First-principles data

At the r²SCAN+rVV10 level, MoCl5 adsorbed on a full inhibitor layer of acetic acid (bound by AcOH + OH* → C2H3O2* + H2O; 4.5 per nm²) on hydroxylated m-ZrO2(-111) surface (4.5 bridging OH/nm²) (1.33 nm² periodic slab model) shows a shortest Cl–Zr distance between the molecule and the surface (Cl in the molecule, Zr in the surface) of 3.57 Å, a z(Mo, precursor) − z(top heavy atom, undisturbed layer) of 1.4 Å and a net molecular charge in the adsorbed state (Bader partitioning) of -0.05 e.

At the r²SCAN-D4/SMD//B3LYP-D4 with no outer waters level, the substitution of NO3⁻ for H2O in aqueous [Ir(H2O)6]³⁺ to form [Ir(NO3)(H2O)5]²⁺ (ligand, in any protonation state: nitrate) (remark: the same calculation in ωB97M-V/SMD missed its lab check; the method's mean absolute error on like measurements is 8.8 log units) shows a lg K for complex formation at 25 °C of 7.6.

At the DFT (r2SCAN) level, a Ga atom (bonded to 4 O at 1.80 to 1.92 Å) (the higher in coupling of 2 such) in amorphous InGaZnO4 quenched at 270 K/ps (sample 2, generated by quenching, no defect introduced) (remark: such values missed their lab check; a learned potential made the glass) shows a ⁷¹Ga quadrupole coupling C_Q (eQV_zz/h) of 16.7 MHz and a quadrupolar asymmetry of 0.80.

At the transition-state theory on ωB97M-V//PBE0-D3(BJ) level, the gas-phase reaction La(NEtMe)3 → LaH(NEtMe)2 + MeN=CHMe (remark: not checked against measurements; the saddle lies below the separated products) shows a decadic logarithm of k∞ in s⁻¹ at a temperature of 200 °C of 1.2, a decadic logarithm of k∞ in s⁻¹ at a temperature of 300 °C of 4.5 and a decadic logarithm of k∞ in s⁻¹ at a temperature of 400 °C of 6.3.

According to RPBE//r²SCAN+rVV10, the reaction N-H* + SiH(NMe2)3 → N-Si(NMe2)3* + H2 (first ligand exchange) on β-phase Si3N4(0001) with surface group densities of 6.0 nm⁻² (NH2) and 6.0 nm⁻² (NH) (1.50 nm² simulation cell) (remark: not checked against measurements; includes a rearrangement after desorption) has a desorption energy E_des (gaseous product) of -0.84 eV.

At the RPBE on r²SCAN+rVV10 geometries level, free-standing h-BN monolayer with one B vacancy and one Au adatom, at 6% biaxial tensile strain (remark: the same calculation in r2SCAN+rVV10 missed its lab check) shows a binding energy at the most stable site, relative to the free atom (positive = bound) of 3.42 eV, a relative energy of the permeation transition state (reference: isolated atom) of -2.97 eV, a relative energy of the deepest site (zero: adatom on pristine sheet) of -3.51 eV and a transition-state energy for passing through the sheet, relative to an adatom on the pristine sheet of -3.07 eV.

At the transition-state theory on r²SCAN+rVV10 level, (cyclopentadienyl)tris(dimethylamido)hafnium adsorbed on a full inhibitor layer of butyl(dimethylamino)dimethylsilane (bound by SiMe2(nBu)(NMe2) + H* → SiC6H15* + C2H7N; 2.5 per nm²), less one molecule per cell, on a-HfO2 (6.7 OH/nm²) (1.19 nm² periodic slab model) (remark: not checked against measurements; one patch of a glass that a learned potential made; with estimated vibrations) shows an Arrhenius parameter Ea of molecular desorption at 250 °C of 0.84 eV, a log10 of the prefactor of molecular desorption in s⁻¹ at 250 °C of 19.1, a log10[k_des,mol (s⁻¹)] at 150 °C of 9.0, a log10[k_des,mol (s⁻¹)] at 250 °C of 11.0 and a log10[k_des,mol (s⁻¹)] at 350 °C of 12.3.

At the hybrid DFT (HSE06) level, a Cr-for-Hf substitution (CrHf) in orthorhombic ordered Hf0.5Zr0.5O2 (Cmmm) (remark: less sure for a partly filled d or f shell; the host's gap may be too narrow; this method missed its lab check) shows a (1−/2−) CTL above the VBM of 4.38 eV and a (1−/2−) CTL below the CBM of 0.94 eV.

At the vdW-DF2 level, Ru(acac)3 adsorbed on bare Ru(0001) (non-dissociative adsorption, θ = 0.63 nm⁻²) (remark: partly dissociated, with a bond stretched by over 18%) shows a shortest Ru(ads)–Ru(surf) bond of 2.72 Å.

According to ωB97M-V//ωB97X-D3(BJ), cleavage of the GeCl2(NCO)–Cl bond in gas-phase GeCl3(NCO) (remark: not checked against measurements) has a BDE at 0 K of 3.85 eV.

According to hybrid DFT (HSE06), Si substitutional at the Mo site of freestanding single-layer 2H-MoSe2 (remark: a lower bound, as the guest's own compounds aren't counted; not checked against measurements) has a formation energy of the neutral defect under Mo-rich conditions, with μ_Si referenced to diamond-structure Si of 3.96 eV and a formation energy of the neutral defect under Se-rich conditions, with μ_Si referenced to diamond-structure Si of 1.66 eV.

At the hybrid DFT (HSE06) level, an O vacancy with added H near the interface of SiO2 on the polar faces of GaN (depth 0.7 Å in a-SiO2 from interface 1 with the Ga face (0001) of GaN) (remark: one site in one model; shallow levels aren't counted; the passivant doesn't stay bonded at the defect; includes a wider rearrangement of the stack) shows a stable charge state q at EF = EV (GaN) of 3 e and a thermodynamically stable charge state at EF = E_CBM in GaN of -1 e.

At the r²SCAN+rVV10 level, a 5-atom Co cluster on Ti(0001) (lowest form found, unreacted with the surface) (remark: this method missed its lab check; a larger cell may hold a lower, longer shape; the slab's magnetism may be an artefact; its magnetic state differs between methods) shows a per-atom dissociation energy of the supported cluster into isolated adatoms of 0.32 eV, an energy cost of splitting off one atom as an isolated adatom of 0.32 eV, an energy released per atom on forming the adsorbed cluster from free gas-phase atoms (positive if exothermic) of 4.47 eV and a fragmentation energy, N → 3 + 2 atoms, both fragments adsorbed of 0.28 eV.

According to DFT (r2SCAN), the recoil ejection of SiF from the surface of H-passivated Si(111) (initially one H per top-layer Si) with HF added at a coverage of 0.9 nm⁻² (outward momentum normal to the surface imparted to the entire SiF moiety, attached via 3 Si–Si bonds with its Si lying 1.63 Å beneath the topmost atom, 1.15 nm² simulation cell, 0 K) (remark: Bader's method divides the host's own bonds unreliably) has a QTAIM charge of the kicked Si atom prior to the kick of 0.75 e and an average Bader charge on the bonded Si neighbours prior to recoil of 0.70 e.

According to PBE0-D3(BJ)//ωB97X-D3(BJ), the As(SH)2⁺ + SH + 2e⁻ channel in electron ionization of gas-phase As(SH)3 (remark: not checked against measurements) has a thermochemical onset at 0 K of 9.88 eV.

According to PBE0-D3(BJ), the gas-phase reaction Ni(dmap)2 + H2 → NiH(dmap) + Hdmap (dmap: 1-dimethylamino-2-propoxo) (remark: a ground state's spin is unsure) has a transition-state imaginary wavenumber (magnitude) of 1154 1/cm, a d‡(H···H), breaking bond of 1.013 Å, an internuclear distance of the partially broken Ni-O bond in the activated complex of 2.156 Å, an internuclear distance of the partially formed O-H bond in the activated complex of 1.261 Å and an internuclear distance of the partially formed Ni-H bond in the activated complex of 1.826 Å.

At the DFT (PBEsol) level, Mg-substituted perovskite CaTiO3 (1 Mg on Ca sites per 8 formula units) (stress-free, space group Pm, pseudocubic axes a ≤ b ≤ c, single domain at 0 K and fixed strain) (remark: the same calculation in r2SCAN+rVV10 missed its lab check; the cell is polar, so this may be a frozen ferroelectric's response; r2SCAN+rVV10 overestimates undoped CaTiO3's permittivity) shows an isotropic average of the static dielectric tensor of 171, an a-axis static dielectric constant of 207, a static relative permittivity along the b axis of 236 and a static permittivity parallel to the c axis of 69.5.

According to HSE06 on r²SCAN+rVV10 geometries, polar orthorhombic (Pca21) HfO2 with Co on 3.12% of the cation sites and compensating vacancies on 1.56% of the O sites (fully relaxed, single Hf31CoO63 SQS) (remark: not checked against measurements) has a calculated energy gap (counting any defect levels) of 4.38 eV.

According to LAK on r²SCAN geometries, an O atom (neighbours Ga at 1.88 Å (which has 4 O), In at 2.11 Å (5 O), In at 2.14 Å (5 O); 2.93 Å from the defect) at an O vacancy (charge +1; the missing O was bonded to 4 In; nearest metals In at 2.2 Å, In at 2.3 Å, In at 2.3 Å, Ga at 3.3 Å and Ga at 3.6 Å) in a-InGaO (In:Ga = 1:2) (remark: not checked against measurements; a learned potential made the glass; it may ionize in a larger cell; this form is never the stable one in HSE06) has a ¹⁷O isotropic hyperfine coupling constant of -96.0 MHz, a ¹⁷O hyperfine tensor eigenvalue closest to zero of -84.0 MHz, a ¹⁷O hyperfine tensor eigenvalue of second-largest magnitude of -85.0 MHz and a largest-magnitude ¹⁷O A-tensor principal component of -119 MHz.

At the DFT-LDA level, GaN (wurtzite), Mg content 4.17% and Zr content 4.17% of cation sites (fully relaxed, single Ga44Mg2Zr2N48 SQS, single domain) (remark: the same calculation in r2SCAN+rVV10 missed its lab check) shows a piezoelectric strain constant d33 of 3.9 pm/V, a piezoelectric strain constant d31 of -1.9 pm/V, a piezoelectric strain constant d15 of -3.7 pm/V and an effective d33,f of a film clamped by its substrate, along c of 2.75 pm/V.

At the r²SCAN+rVV10//rev-vdW-DF2 level, the elementary step CH3N* → CH2N* + H* at the Al/Sc-terminated (111) surface of Al3Sc (remark: the same calculation in rev-vdW-DF2 missed its lab check) shows a transition-state energy relative to the adsorbed reactant of 1.02 eV.

According to ωB97X-D3(BJ), the transition state of the gas-phase reaction Ru(C2H5)Cp(CO)2 + Si(OH)4 → Ru(OSi(OH)3)(C2H5)(CO)2 + CpH (singlet path; second reactant: a molecular model of a silanol, in a model with no Si-H; surface modeled: silica) (remark: another of the model's groups binds in the highest saddle, which may lie too low) has a H-C distance (forming bond) of 1.41 Å and a H–C Mayer bond order (forming bond) of 0.48.

At the r²SCAN+SOC + Boltzmann transport with a constant mean free path level, hexagonal LiCaPb (P-6m2) (r2SCAN-optimized geometry) (remark: not checked against measurements) shows a three-axis-averaged transverse orbital Δρ/ρ(0) at Bℓ = 100 T nm (ℓ the mean free path) of 1.1 %, a three-axis-averaged transverse orbital Δρ/ρ(0) at Bℓ = 1000 T nm (ℓ the mean free path) of 42 %, an orbital magnetoresistance with field parallel to current (average of three axes, B times mean free path = 100 T nm) of 0.075 % and an orbital magnetoresistance with field parallel to current (average of three axes, B times mean free path = 1000 T nm) of 1.2 %.

According to r²SCAN on HSE06 geometries, a C-for-Al substitution next to interstitial O (C_Al–O_i) in alpha-alumina (charge +2, spin 1/2, about C1 symmetry, nucleus: Al with 6 O at 1.82 to 2.00 Å, 1.92 Å from the atom with the most spin) has a ∫(ρ↑ − ρ↓) dV over the atom's Voronoi cell of -0.006 electrons.